Calculated properties

YTaC₂ (yttrium tantalum carbide) [R3̄m], Nb-on-Ta substitution, 1/7 substitution by LDA => substitution energy E_sub 0.3 eV
ordered In₀.₅Al₀.₅N [P3m1], Pb-on-In substitution (site 3 of 3), 1/9 substitution by MACE-MPA-0+D3(BJ) (machine-learned potential) => substitution energy E_sub 1.8 eV
ordered Ge₀.₅Si₀.₅O₂ [Cmmm], Al-on-Si substitution, 1/8 substitution by PET-MAD-S 1.6 (machine-learned potential) => substitution energy E_sub 0.6 eV
Ca-Hg-Bi compound CaHgBi [F4̄3m], Mg-on-Hg substitution, 1/8 substitution by PBEsol => substitution energy E_sub 0.2 eV
MgCuAs (magnesium copper arsenide) [P4/nmm], C-on-As substitution, 1/8 substitution by PBEsol => substitution energy E_sub 3.2 eV
NbW₂MoSe₈ (niobium tungsten molybdenum selenide) [Pmm2], S-on-Se substitution (next to 2 Mo and 1 W), 1/16 substitution by r2SCAN (remark: doubtful: it includes the strain energy of another functional's geometry) => substitution energy E_sub -0.4 eV
SrPbNb₂O₆ (strontium lead niobium oxide) [P4/mmm], Bi-on-Pb substitution, 1/4 substitution by PBE => substitution energy E_sub 2.0 eV
SnPtSSe₃ [P3m1], Bi-on-S substitution, 1/4 substitution by SevenNet-0 (machine-learned potential) (remark: doubtful: it includes the strain energy of another functional's geometry) => substitution energy E_sub 1.1 eV
SnGe₂SiO₈ [Imm2], Sb-on-Ge substitution (site 1 of 2), 1/6 substitution by PET-OMat-S (machine-learned potential) => substitution energy E_sub 1.5 eV
ordered AlSe₀.₇₅S₀.₂₅ [P3m1], Cd-on-Al substitution (site 4 of 4), 1/16 substitution by PBE+D3(BJ) => substitution energy E_sub 1.4 eV
ordered Si₀.₅Ge₀.₂₅Sn₀.₂₅ [P3m1], B-on-Si substitution (next to 1 Si and 3 Sn), 1/18 substitution by PBE => substitution energy E_sub 0.5 eV
chalcopyrite CdGeAs2 [I-42d], B substituting for Ge, 1 in 8 by r2SCAN+rVV10 (remark: doubtful: it includes the strain energy of another functional's geometry) => substitution energy E_sub 1.2 eV
Ge-I, As on a lattice site, 1/32 substitution by optB86b-vdW (remark: doubtful: it includes the strain energy of another functional's geometry) => substitution energy E_sub 0.5 eV
HfO2 [Pbca], P substituting for O (4-fold site), 1 in 32 by r2SCAN+D3(BJ) (remark: doubtful: it includes the strain energy of another functional's geometry) => substitution energy E_sub 9.6 eV
Sr-Pd-In compound Sr₂Pd₂In [P1̄], Ag-on-In substitution, 1/6 substitution by r2SCAN => substitution energy E_sub 1.0 eV
Mo₃WS₄Se₄ [R3m], P-on-Se substitution (next to 3 Mo), 1/8 substitution by r2SCAN+D3(BJ) => substitution energy E_sub 1.3 eV
CoNi₃Si₂ (cobalt nickel silicide) [Pmc2₁], Sb-on-Si substitution (next to 4 Co and 6 Ni), 1/8 substitution by LDA (remark: doubtful: it includes the strain energy of another functional's geometry) => substitution energy E_sub 2.5 eV
Hg₂ZnTe₃ (mercury zinc telluride) [P1], Bi-on-Te substitution (site 3 of 6), 1/12 substitution by PET-OMAD-S (machine-learned potential) => substitution energy E_sub 1.2 eV
CdBr₂ (cadmium bromide), Au-on-Cd substitution in a sheet, 1/12 substitution by r2SCAN => substitution energy E_sub 3.0 eV
MoIrCuAl6 [Cm], Au substituting for Cu, 1 in 4 by PBEsol (remark: doubtful: it includes the strain energy of another functional's geometry) => substitution energy E_sub -0.8 eV
BaH₂ (barium hydride) [Pnma], Sr-on-Ba substitution, 1/8 substitution by PET-OMat-S (machine-learned potential) => substitution energy E_sub 0.0 eV
alpha-WP₂, Se-on-P substitution (8-fold site), 1/24 substitution by MS2 (remark: doubtful: it includes the strain energy of another functional's geometry) => substitution energy E_sub 1.0 eV
willemite-II Si3N4 [I-43d], O substituting for N, 1 in 16 by SevenNet-0 (machine-learned potential) => substitution energy E_sub -1.2 eV
Hf₂NbN₃ (hafnium niobium nitride) [P3̄m1], W-on-Nb substitution, 1/4 substitution by PET-OMAD-S (machine-learned potential) => substitution energy E_sub 2.5 eV